DFT results

When the Si_Ge defect in diamond-cubic Ge (Fd-3m) (expt. lattice, Q = 0) is calculated with r2SCAN, the Bader charge of Ge (mean over 4 atoms 2.4 Å from the defect's centre) is -0.09 e and the Bader charge of Ge (mean over 11 atoms 4.0 Å from the defect's centre) is 0.00 e.
When a surface Al atom (bonded to 6 Ru and 4 Al, and to C of the adsorbate; level with the adsorbate-free surface's top heavy atom) beside intact adsorbed CH2 on clean RuAl(110) slab (adsorbed at a surface density of 1.00 × 10¹⁴ per cm²) is calculated with PBEsol ΔSCF on r2SCAN+rVV10 geometries (remark: its lab check passed, but had no case like this; its calibration, in a metal, may not carry over), the core-level Al 2p3/2 binding energy (from the Fermi level, calibrated to one measured line) is 72.25 eV.
We ran r2SCAN on an H atom (of a hydroxyl; nearest O at 0.983 and 1.79 Å; its O has Ga at 1.87 Å (which has 4 O), In at 2.26 Å (6 O)) at interstitial H (charge +1; as a hydroxyl; nearest metals Ga at 2.4 Å, Ga at 2.6 Å, In at 2.7 Å, In at 2.8 Å and Ga at 2.9 Å) in amorphous InGaZnO4 quenched at 270 K/ps (remark: such values missed their lab check, which had only other elements; a learned potential made the glass) and found that its quadrupole coupling C_Q of ²H is 0.234 MHz and its field-gradient asymmetry η is 0.07.
When the Te_O defect in beta-Ga2O3 (C2/m) (3-fold Ga-coordinated O site, mean distance 1.91 Å, total magnetic moment 1 μB for q = +5 and 0 μB for q = +4) is calculated with r2SCAN (remark: it has rearranged away from the named sites; one charge is never the lowest (negative U); the same atoms are lower as another defect; an unsure charge correction; such values missed their lab check), the relaxation energy (charge +5, from the geometry of charge +4) is 1.10 eV, the Huang Rhys factor (charge +5, from the geometry of charge +4) is 40, the effective phonon energy (charge +5, along the +5/+4 configuration coordinate) is 22 meV, the relaxation energy (charge +4, from the geometry of charge +5) is 1.20 eV, the Huang Rhys factor (charge +4, from the geometry of charge +5) is 47 and the effective phonon energy (charge +4, along the +5/+4 configuration coordinate) is 21 meV.